compound & space group & system & method & remark & result & measured \\
\hline
Y2FeS4 & R-3m & - & r2SCAN+rVV10 & - & formation energy -1.71 eV per atom & - \\
rhombohedral AgGa$_4$P$_3$Se$_2$ & R-3m & - & r2SCAN+rVV10 & - & density 5.01 g/cm³; energy above competing phases 275 meV/atom; cohesive energy 3.37 eV/atom; states at Fermi level 0.32 per eV per atom & - \\
triclinic GeMoO$_5$ & P-1 & - & r2SCAN+rVV10 & - & volume 10.3 Å³ per atom & - \\
orthorhombic vanadium iodide (VI$_2$) & Pnnm & - & r2SCAN+U+rVV10 & - & formation energy -0.69 eV per atom & VI2 (CdI2 type, P-3m1): formation enthalpy -63 kcal/mol (298 K) \\
triclinic potassium lithium titanium oxide (K$_2$LiTi$_5$O$_{12}$) & P1 & - & r2SCAN+U & - & bulk modulus 63 GPa & - \\
tetragonal strontium indium nitride (Sr$_2$In$_3$N$_2$) & I4/mmm & - & r2SCAN meta-GGA & - & density 5.36 g/cm³; energy above competing phases 274 meV/atom; cohesive energy 3.21 eV/atom; states at Fermi level 0.41 per eV per atom & - \\
tetragonal sodium lithium mercury oxide (NaLiHgO$_2$) & P4/nmm & (100) facet & r2SCAN meta-GGA & - & surface energy 0.49 J/m² & - \\
rhombohedral lithium nickel oxide (Li$_{11}$Ni$_{13}$O$_{32}$) & R32 & - & r2SCAN meta-GGA & - & density 4.43 g/cm³; energy above competing phases 23 meV/atom; cohesive energy 4.37 eV/atom; states at Fermi level 0.18 per eV per atom & - \\
trigonal nickel hafnium oxide (NiHf$_2$O$_6$) & P321 & - & r2SCAN+U & - & net magnetic moment 0.00 μB per atom & - \\
orthorhombic calcium nickel selenide (CaNi$_3$Se$_4$) & Cmcm & - & r2SCAN meta-GGA & - & net magnetic moment 0.00 μB per atom & - \\
orthorhombic tungsten iron silicide (WFe$_5$Si) & Amm2 & - & r2SCAN meta-GGA & - & volume 12.1 Å³ per atom & - \\
CaTi3O6 & Ia-3 & - & r2SCAN meta-GGA & - & formation energy -3.21 eV per atom & - \\
tetragonal iron vanadium oxide (FeVO$_4$) & I4$_1$md & - & r2SCAN+U & - & net magnetic moment 0.00 μB per atom & - \\
ZnFeVO5 & C2/c & - & r2SCAN+U & - & net magnetic moment 0.00 μB per atom & - \\
Mn7W2N9 & P21 & - & r2SCAN meta-GGA & - & net magnetic moment 0.00 μB per atom & - \\
rhombohedral indium aluminum oxide (InAlO$_3$) & R3c & - & r2SCAN+rVV10 & - & density 6.25 g/cm³; cohesive energy 5.58 eV/atom & - \\
YAg3 & Pmmn & no spin & r2SCAN meta-GGA & - & volume 20.1 Å³ per atom & - \\
tetragonal Ca$_4$SiO$_2$ & P4/nmm & - & r2SCAN meta-GGA & - & volume 19.1 Å³ per atom & - \\
monoclinic tin tantalum oxide (SnTa$_2$O$_7$) & P2$_1$/c & spin polarization neglected & r2SCAN+rVV10 & - & formation energy -2.78 eV per atom & - \\
GaVO2 & R-3m & - & r2SCAN meta-GGA & - & formation energy -1.98 eV per atom & - \\
tetragonal copper chloride (CuCl$_2$) & I-42d & - & r2SCAN+U & - & density 3.02 g/cm³; energy above competing phases 99 meV/atom & CuCl2 (C2/m): density 3.386 g/cm³ \\
rhombohedral potassium phosphide (K$_7$P$_3$) & R-3m & - & r2SCAN+rVV10 & - & volume 31.8 Å³ per atom & - \\
tetragonal scheelite BiVO4 & I41/a & (114) surface & r2SCAN meta-GGA & perhaps lowered by a distortion & surface energy 0.49 J/m² & - \\
MnO(OH) & Cc & - & r2SCAN+U & - & spin polarisation of a current along its best direction 0.00 %; largest altermagnetic splitting 0.00 eV; mean altermagnetic splitting 0.000 eV; lead of the best altermagnetic order over the best other -18.1 meV per magnetic atom & - \\